Calculated properties

According to r2SCAN+rVV10, Cs3RbCdCr3Br12 in R-3 has a net magnetic moment μ of 0.60 μ_B/atom.
According to PBEsol, In2Ge in P-3m1 has a net magnetic moment μ of 0.00 μ_B/atom.
At the r2SCAN+U level, MnFe3O2(PO4)2 in P-1 shows a net magnetic moment μ of 0.06 μ_B/atom.
At the r2SCAN level, Li5N in R-3m shows a net magnetic moment μ of 0.00 μ_B/atom.
At the r2SCAN+rVV10 level, orthorhombic Li<sub>2</sub>CaB<sub>6</sub>Te<sub>2</sub> in Aea2 shows a net magnetic moment μ of 0.00 μ_B/atom.
At the r2SCAN+rVV10 level, CoAlCrBSe6 in P-31m shows a net magnetic moment μ of 0.21 μ_B/atom.
At the r2SCAN level, monoclinic La<sub>3</sub>V<sub>4</sub>O<sub>12</sub> in P2<sub>1</sub>/m shows a net magnetic moment μ of 0.00 μ_B/atom.
At the r2SCAN level, monoclinic Y<sub>8</sub>MnFe<sub>4</sub>Sc<sub>2</sub>GaO<sub>24</sub> in P2<sub>1</sub>/c shows a net magnetic moment μ of 0.10 μ_B/atom.
At the r2SCAN+U level, monoclinic Fe<sub>2</sub>VO<sub>5</sub> in Cc shows a net magnetic moment μ of 0.00 μ_B/atom.
According to r2SCAN+rVV10, orthorhombic BiCuTiO<sub>4</sub> in Pmc2<sub>1</sub> has a net magnetic moment μ of 0.00 μ_B/atom.
At the PBEsol level, tetragonal ScCo<sub>5</sub>Si<sub>2</sub> in P4/mmm shows a net magnetic moment μ of 0.00 μ_B/atom.
At the r2SCAN level, hexagonal YCoZn<sub>4</sub> in P-6m2 shows a net magnetic moment μ of 0.00 μ_B/atom.
At the rev-vdW-DF2 level, NbOBr2F in Imm2 shows a net magnetic moment μ of 0.00 μ_B/atom.
According to r2SCAN+U, spinel zinc manganite has a net magnetic moment μ of 0.00 μ_B/atom.
According to r2SCAN, tetragonal KZnGaP<sub>2</sub> in I-4m2 has a net magnetic moment μ of 0.00 μ_B/atom.
According to r2SCAN+rVV10, trigonal Zn<sub>3</sub>InBi<sub>3</sub> in P3m1 has a net magnetic moment μ of 0.00 μ_B/atom.
At the r2SCAN+rVV10 level, kotulskite (PdTe) in P63/mmc shows a net magnetic moment μ of 0.00 μ_B/atom.
According to r2SCAN+rVV10, triclinic Sn<sub>2</sub>NbSiS<sub>6</sub> in P-1 has a net magnetic moment μ of 0.00 μ_B/atom.
At the r2SCAN+rVV10 level, orthorhombic Sc<sub>2</sub>Te<sub>2</sub>Se in Fddd shows a net magnetic moment μ of 0.00 μ_B/atom.
At the r2SCAN level, hexagonal MoIrAl<sub>3</sub> in P-62m shows a net magnetic moment μ of 0.00 μ_B/atom.
According to r2SCAN, BaSrMgWO6 in F-43m has a net magnetic moment μ of 0.00 μ_B/atom.
According to r2SCAN+rVV10, tetragonal Pr<sub>2</sub>Cd<sub>3</sub>Sb<sub>4</sub> in I4/mmm (remark: 4f moments left out) has a net magnetic moment μ of 0.00 μ_B/atom.
At the r2SCAN level, hexagonal CoPd<sub>6</sub>PtSi<sub>4</sub> in P-62m (remark: the magnetic order is undecided) shows a net magnetic moment μ of 0.04 μ_B/atom.
According to r2SCAN, monoclinic CuAlSn<sub>2</sub> in C2/m has a net magnetic moment μ of 0.00 μ_B/atom.